First-principles data

According to r2SCAN (VASP, relaxed), wide sample 3 of the S-doped a-Ti0.50(Si,Ge)0.50/Si0.5Ge0.5 junction (dopant in place of Ge at film site 10, 6 Ti + 1 Ge coordination) has an energy of segregation from the bulk of -3.51 eV, a change in electron Schottky barrier height of 0.0351 eV and a dopant-induced volume change ΔV of -3.23 Å^3. According to HSE06+SOC, Sb_Si on the film side of the a-Ti0.50(Si,Ge)0.50/Si0.5Ge0.5 interface (sample 21, site 5, coordination: 7 Ti + 1 Ge) has an energy of segregation from the bulk of -1.41 eV and a change in electron Schottky barrier height of 0.110 eV. According to PET-MAD (a learned potential, unrelaxed), substitutional Sn on Si site 10 (6 Ti and 3 Si neighbors) in the film of the amorphous Ti0.50Si0.50/Si contact (sample 14) has an energy of segregation from the bulk of 1.12 eV. According to r2SCAN (VASP, relaxed), the As impurity occupying Si site 1 in atomic plane 1 of an amorphous Ti0.62(Si,Ge)0.38 contact to Si0.5Ge0.5 (sample 3, neighbouring atoms: 3 Ti, 2 Ge and 1 Si) has an energy of segregation from the bulk of -1.30 eV, a change in electron Schottky barrier height of -0.0925 eV and a dopant-induced volume change ΔV of 2.03 Å^3. According to r2SCAN (VASP, relaxed, k points: 6, spin orbit: False), As for Si in plane 5 (site 1, with 4 Si as neighbours) at a contact of amorphous Pt0.50Si0.50 on Si, sample 3 has an energy of segregation from the bulk of -0.622 eV, a change in electron Schottky barrier height of -1.22 eV and a dopant-induced volume change ΔV of 2.46 Å^3. At the r2SCAN (VASP, relaxed) level, B for Ge in the film (site 9, with 7 Ti and 1 Si as neighbours) at a contact of amorphous Ti0.33(Si,Ge)0.67 on Si0.5Ge0.5, sample 2 shows an energy of segregation from the bulk of 0.183 eV, a change in electron Schottky barrier height of -0.00256 eV and a dopant-induced volume change ΔV of -6.42 Å^3. According to PET-MAD (a learned potential, unrelaxed), the Se-for-Ge substitution in the amorphous layer of the Ti0.50(Si,Ge)0.50/Si0.5Ge0.5 junction (wide sample 7, site 10, local environment: 3 Ti, 1 Ge, 2 Si) has an energy of segregation from the bulk of -1.75 eV. At the r2SCAN (VASP, relaxed) level, Ga for Si in plane 2 (site 4, with 2 Ti and 4 Si as neighbours) at a contact of amorphous Ti0.50Si0.50 on Si, sample 1 shows an energy of segregation from the bulk of -1.33 eV, a change in electron Schottky barrier height of 0.0477 eV and a dopant-induced volume change ΔV of 0.111 Å^3. According to HSE06+SOC, Se for Si in plane 2 (site 1, with 4 Si as neighbours) at a contact of amorphous Ti0.50Si0.50 on Si, sample 19 has an energy of segregation from the bulk of -2.15 eV and a change in electron Schottky barrier height of -0.299 eV. At the r2SCAN (VASP, relaxed) level, B for Si in the film (site 10, with 6 Ti and 1 Si as neighbours) at a contact of amorphous Ti0.50Si0.50 on Si, sample 17 shows an energy of segregation from the bulk of -0.662 eV, a change in electron Schottky barrier height of 0.0113 eV and a dopant-induced volume change ΔV of -7.74 Å^3. At the r2SCAN (VASP, relaxed) level, Ga substituting for Ge in plane 3 (site 5, 2 Ge and 2 Si neighbors) at the a-Ti0.50(Si,Ge)0.50/Si0.5Ge0.5 interface, wide sample 7 shows an energy of segregation from the bulk of -0.204 eV, a change in electron Schottky barrier height of 0.199 eV and a dopant-induced volume change ΔV of -1.26 Å^3. At the PET-MAD (a learned potential, unrelaxed) level, substitutional P on the Ge site coordinated by 6 Ti and 1 Ge (site 8) in an amorphous Ti0.50(Si,Ge)0.50 contact layer on Si0.5Ge0.5 (sample 6) shows an energy of segregation from the bulk of -1.42 eV.